Calculated properties

With r2SCAN ΔSCF, we obtain for an In atom (neighbours O at 2.07, 2.09, 2.19, 2.20 and 2.21 Å; nearest metal In at 3.23 Å; 2.36 Å from the defect) at an O vacancy (charge +2; the missing O was bonded to 1 In, 2 Ga and 1 Zn; nearest metals Ga at 2.3 Å, In at 2.4 Å, Ga at 2.5 Å, Ga at 2.8 Å and Zn at 2.9 Å) in amorphous InGaZnO4 (remark: not checked against measurements; a learned potential made the glass; without the cell's charged background, about 0.2 eV higher per unit of positive charge) a core-electron binding energy shift ΔCEBE of In 3d from the In mean in the defect-free film of 0.50 eV.